Calculated properties

We ran DFT (PBEsol) on Pb2Cs2Cl3Br3 (P4mm) (at p = 0.5 GPa) and found that its lattice constant a is 5.698 Å, its lattice constant c is 11.54 Å, its density is 4.550 g/cm³, its mean distance to the nearest neighbour is 3.017 Å, its shortest distance from Cs to its first shell of neighbours is 3.681 Å and its longest distance from Cs to its first shell of neighbours is 4.086 Å.